{"formula": "RbCoRuCl6", "sg": "#5", "xc": "r2SCAN+U+rVV10", "quadrupole coupling size (Co) [MHz]": 82.2, "highest NQR line (Co) [MHz]": 17.5, "field gradient Vzz (Ru) [×10²¹ V/m²]": -18.7, "field gradient's asymmetry (Ru)": 0.44, "quadrupole coupling size (Ru) [MHz]": 208, "highest NQR line (Ru) [MHz]": 60.3}
{"formula": "LaNi2Zn3", "sg": "#191", "xc": "DFT (r2SCAN)", "unscreened plasma energy of free electrons [eV]": 5.15, "least unscreened plasma energy over polarisations [eV]": 3.91, "lowest plasmon [eV]": 12.21, "plasmonic quality −ε1/ε2 at 633 nm": 0.31, "sunlight absorbed by an opaque piece [%]": 36, "daylight through a 10 nm film [%]": 31}
{"formula": "Ta2Nb4W", "sg": "P-1", "xc": "DFT (r2SCAN)", "bulk modulus [GPa]": 199}
{"formula": "Cm2GeMoO8", "sg": "#82", "xc": "DFT (r2SCAN)", "electrons per atom (filled shells, Cm 6d)": 1.1, "band centre from the valence band top (filled shells, Cm 6d) [eV]": -3.47, "electrons per atom (filled shells, Cm 5f)": 7.1, "band centre from the valence band top (filled shells, Cm 5f) [eV]": -0.63, "electrons per atom (filled shells, Ge 4s)": 0.6, "band centre from the valence band top (filled shells, Ge 4s) [eV]": -6.68}
{"formula": "MgPtAu", "sg": "Cm", "xc": "DFT (r2SCAN)", "mean Bader basin volume (Mg) [Å³]": 5.3, "mean Bader basin volume (Pt) [Å³]": 22.7, "mean Bader basin volume (Au) [Å³]": 20.6}
{"formula": "K4MgW3O12", "sg": "P-1", "xc": "DFT (r2SCAN)", "elastic constant (C11) [GPa]": 40.9, "elastic constant (C12) [GPa]": 16.0, "elastic constant (C13) [GPa]": 17.7, "elastic constant (C22) [GPa]": 54.4, "elastic constant (C23) [GPa]": 25.8, "elastic constant (C33) [GPa]": 53.9}
{"formula": "Mn3Cr3O8", "sg": "#12", "xc": "r2SCAN+U", "electron mass (at 4° from c) [m_e]": 1.0, "electron mass (along b) [m_e]": 2.7, "electron mass (at 4° from the normal to the bc plane) [m_e]": 6.3}
{"formula": "Pd4Pt4Sb", "sg": "#139", "xc": "DFT (r2SCAN)", "electrons per atom (filled shells, Sb 5p)": 3.0, "band centre from the Fermi level (filled shells, Sb 5p) [eV]": -5.27}
{"formula": "Rb3ScPa2Te6", "sg": "#12", "xc": "r2SCAN+rVV10", "field gradient Vzz (Sc) [×10²¹ V/m²]": -0.35, "field gradient's asymmetry (Sc)": 0.94, "quadrupole coupling size (Sc) [MHz]": 1.88, "highest NQR line (Sc) [MHz]": 0.365}
{"formula": "Ca2MgZn3Sn4", "sg": "P-4m2", "xc": "DFT (r2SCAN)", "electrons per atom (filled shells, Zn 3d)": 10, "band centre from the Fermi level (filled shells, Zn 3d) [eV]": -8.03, "electrons per atom (filled shells, Sn 5s)": 1.7, "band centre from the Fermi level (filled shells, Sn 5s) [eV]": -7.73, "electrons per atom (filled shells, Sn 5p)": 3.8, "band centre from the Fermi level (filled shells, Sn 5p) [eV]": -2.93}
{"formula": "CsYbGaS3", "sg": "#63", "xc": "r2SCAN+rVV10", "mean Bader basin volume (Cs) [Å³]": 37.3, "mean Bader basin volume (Yb) [Å³]": 15.5, "mean Bader basin volume (Ga) [Å³]": 13.1, "mean Bader basin volume (S) [Å³]": 32.6}
{"formula": "La3BiN", "sg": "Pm-3m", "xc": "r2SCAN+rVV10", "theoretical band gap [eV]": 0.0}
{"formula": "Mn4SnH2Si4B2O18", "sg": "#2", "xc": "r2SCAN+U", "effective density of valence states at 300 K [per cm³]": 3.9e+20, "distance to the next valence band of its spin [eV]": 0.00, "distance to the valence top of the other spin [eV]": 0.09}
{"formula": "Hf2Ni2Pd2InAl", "sg": "#115", "xc": "DFT (r2SCAN)", "states at the Fermi level [per eV per atom]": 0.59}
{"formula": "CaSiTeO6", "sg": "#149", "xc": "DFT (r2SCAN)", "hole mass (in the ab plane) [m_e]": 9.3, "hole mass (along c) [m_e]": 4.5}
{"formula": "CsFeOsO6", "sg": "#149", "xc": "r2SCAN+U", "electron mass (in the ab plane) [m_e]": 1.3, "electron mass (along c) [m_e]": 5.6}
{"formula": "Co2Ni2Ir5", "sg": "C2/m", "xc": "DFT (r2SCAN)", "sizes of spin moments (with spin-orbit coupling, Co) [μB]": 2.05, "sizes of spin moments (with spin-orbit coupling, Ni) [μB]": 0.74, "net spin moment (with spin-orbit coupling) [μB per formula unit]": 6.67}
{"formula": "Y3IrCu3", "sg": "#12", "xc": "DFT (r2SCAN)", "mean Bader basin volume (Y) [Å³]": 16.8, "mean Bader basin volume (Ir) [Å³]": 26.4, "mean Bader basin volume (Cu) [Å³]": 21.8}
{"formula": "Mg7Zr", "sg": "#187", "xc": "DFT (r2SCAN)", "magnetisation [T]": 0.065, "spin polarisation at Fermi level [%]": -28}
{"formula": "LiCaNp2O8", "sg": "#8", "xc": "r2SCAN+U", "nearest neighbours (Np–O) [Å]": 1.86, "nearest neighbours (Li–O) [Å]": 2.15, "nearest neighbours (Ca–O) [Å]": 2.27}
{"formula": "Cs3ZrOF5", "sg": "#107", "xc": "r2SCAN shifted to the HSE06 gap", "refractive index at 589 nm (across c)": 1.53, "refractive index at 589 nm (along c)": 1.60}
{"formula": "Sc5Sb3", "sg": "#62", "xc": "DFT (r2SCAN)", "sizes of spin moments (with spin-orbit coupling, Sc) [μB]": 0.00}
{"formula": "InSn3Se6", "sg": "P21/m", "xc": "r2SCAN+rVV10", "field gradient Vzz (In) [×10²¹ V/m²]": -5.05, "field gradient's asymmetry (In)": 0.53, "quadrupole coupling size (In) [MHz]": 94.2, "highest NQR line (In) [MHz]": 15.3}
{"formula": "Mg2AlSi", "sg": "#11", "xc": "hybrid DFT (HSE06)", "theoretical band gap [eV]": 0.0}
{"formula": "Sr2AmTaO6", "sg": "#14", "xc": "DFT (r2SCAN)", "energy above hull [meV/atom]": 4, "cohesive energy [eV/atom]": 6.35, "density [g/cm³]": 7.89, "formation energy with spin-orbit coupling [eV/atom]": -3.272}
{"formula": "CaNi2Al5", "sg": "#71", "xc": "DFT (r2SCAN)", "unscreened plasma energy of free electrons [eV]": 4.83, "least unscreened plasma energy over polarisations [eV]": 4.53, "lowest plasmon [eV]": 14.91, "sunlight absorbed by an opaque piece [%]": 39, "daylight through a 10 nm film [%]": 23, "width of hyperbolic range [eV]": 0.00}
{"formula": "SrAu3Al4", "sg": "P4/mmm", "xc": "DFT (r2SCAN)", "unscreened plasma energy of free electrons [eV]": 6.18, "least unscreened plasma energy over polarisations [eV]": 4.73, "lowest plasmon [eV]": 13.78, "plasmonic quality −ε1/ε2 at 633 nm": 1.3, "sunlight absorbed by an opaque piece [%]": 30, "daylight through a 10 nm film [%]": 46}
{"formula": "TeSe2", "sg": "#5", "xc": "r2SCAN+rVV10", "bulk modulus [GPa]": 22}
{"formula": "C4H14Br2N2O", "sg": "C2/c", "xc": "r2SCAN+rVV10", "electron mass (along b) [m_e]": 0.60, "electron mass (at 9° from [101]) [m_e]": 0.68, "electron mass (at 2° from [10−1]) [m_e]": 1.1}
{"formula": "Zr4SnSb7", "sg": "#6", "xc": "DFT (r2SCAN)", "bulk modulus [GPa]": 91}
{"formula": "Fe", "sg": "#63", "xc": "DFT (r2SCAN)", "permittivity at 633 nm (ε1)": -0.71, "permittivity at 633 nm (ε2)": 20}
{"formula": "Cd2MnNpO6", "sg": "#148", "xc": "r2SCAN+U shifted to the HSE06 gap", "refractive index at 589 nm (across c)": 3.13, "refractive index at 589 nm (along c)": 3.86}